PdPtCu2 in P4/mmm by r²SCAN+SOC (remark: doubtful: the cell and its end members may not have kept one structure) → enthalpy of mixing ΔH_mix from the Pm3̄m end members PdCu and PtCu -15.68 meV atom⁻¹
Pd₃PtCu₄ in Im3̄m by r2SCAN → enthalpy of mixing ΔH_mix from the Pm3̄m end members PdCu and PtCu -10.70 meV atom⁻¹